First-principles data

| compound | symmetry | theory | result |
|---|---|---|---|
| ordered Cd₀.₂Zn₀.₈S₀.₄Te₀.₆ | #8 | HSE06 | calculated widest gap near the Fermi level 1.381 eV; calculated gap between filled and empty levels 1.381 eV |
| In₂MnTeO₈ | #65 | r²SCAN+rVV10 | energy of formation -1.66 eV/atom |